clean (111) surface of platinum, one impact of a neutral 6.8 eV Xe atom, target at 0 K, bombarded at 45° to the normal, line of incidence 1.84 and 1.91 Å from two Pt atoms in the top surface plane / r2SCAN molecular dynamics (remark: not checked against measurements; one trajectory, not a mean) / substrate broken-bond count (final state): 0.00
clean (100) surface of tungsten, one impact of a neutral 8 eV He atom, incident along the normal, on a line that passes 0.19 Å from W 1.5 Å below the top and 0.21 Å from W 4.7 Å below the top, slab at 0 K / r2SCAN molecular dynamics (remark: not checked against measurements; one trajectory, not a mean) / substrate broken-bond count (final state): 0.00
NH<sub>2</sub>- and NH-containing a-Si<sub>3</sub>N<sub>4</sub> in a rearranged atomic configuration, one impact of a neutral 15 eV Ar atom, incident along the normal, aimed at a point 0.1 Å from the highest Si atom, on a line that passes 0.60 Å from H 0.7 Å above the top and 0.66 Å from N at the top, slab at 0 K / r2SCAN molecular dynamics (remark: not checked against measurements; one trajectory, not a mean; a learned potential made the glass) / substrate broken-bond count (final state): 0.00
graphite(0001) slab, one impact of a neutral 14 eV Ar atom, target at 0 K, bombarded at 60° to the normal, line of incidence 1.79 and 1.37 Å from two C atoms in the top surface plane / r2SCAN molecular dynamics (remark: not checked against measurements; one trajectory, not a mean) / substrate broken-bond count (final state): 0.00
clean (111) surface of copper, one impact of a neutral 35 eV Ar atom, perpendicular incidence, nominal impact point 0.1 Å from the topmost Cu, incidence axis 0.10 Å from Cu in the top layer and 1.36 Å from Cu 2.1 Å below that layer, T<sub>s</sub> = 0 K / r2SCAN molecular dynamics (remark: not checked against measurements; a longer run might end differently; one trajectory, not a mean) / substrate broken-bond count (final state): 0.00
initially clean buckled-dimer Si(100)-p(2×2) with 10.2 Cl atoms added per nm², one impact of a neutral 25 eV Ar atom, incident along the normal, aimed at a point 0.1 Å from the highest Si atom, on a line that passes 1.85 Å from Cl 1.0 Å above the top and 0.10 Å from Si at the top, slab at 0 K / r2SCAN molecular dynamics (remark: not checked against measurements; one trajectory, not a mean) / number of the slab's bonds left broken (between the atoms that remain, after relaxing): 0.00 / number of new bonds in the slab (between the atoms that remain, after relaxing): 1
clean (110) surface of molybdenum, one impact of a neutral 25 eV Cl atom, incident along the normal, on a line that passes 0.87 Å from Mo at the top and 0.84 Å from Mo 2.1 Å below the top, slab at 0 K / r2SCAN molecular dynamics (remark: not checked against measurements; one trajectory, not a mean) / substrate broken-bond count (final state): 0.00
clean (0001) surface of ruthenium, one impact of a neutral 5 eV H atom, perpendicular incidence, nominal impact point 0.1 Å from the topmost Ru, incidence axis 0.10 Å from Ru in the top layer and 1.48 Å from Ru 2.0 Å below that layer, T<sub>s</sub> = 0 K / r2SCAN molecular dynamics (remark: not checked against measurements; one trajectory, not a mean; leaves out the loss to the electrons, which may be larger) / substrate broken-bond count (final state): 0.00
clean (-111) surface of monoclinic HfO<sub>2</sub>, one impact of a neutral 25 eV Ne atom, incident along the normal, aimed at a point 0.1 Å from the highest Hf atom, on a line that passes 1.69 Å from O at the top and 0.10 Å from Hf 0.9 Å below the top, slab at 0 K / r2SCAN molecular dynamics (remark: not checked against measurements; one trajectory, not a mean) / substrate broken-bond count (final state): 0.00
rearranged form of amorphous SiO2 with F, one impact of a neutral 35 eV Ar atom, incident along the normal, on a line that passes 0.56 Å from F 1.4 Å below the top and 0.92 Å from Si 2.3 Å below the top, slab at 0 K / r2SCAN molecular dynamics (remark: not checked against measurements; one trajectory, not a mean; a learned potential made the glass) / number of the slab's bonds left broken (between the atoms that remain, after relaxing): 4 / number of new bonds in the slab (between the atoms that remain, after relaxing): 5